crystal & space group & case & method & electron affinity [eV] \\
\hline
beryllium zinc oxide Be$_3$ZnO$_4$ & Amm2 & (010) slab, 6.8 Å film & PBE & 3.88 \\
tin cadmium telluride SnCdTe$_2$ & R-3m & (11-20) slab, 8.7 Å film & PBEsol & 4.40 \\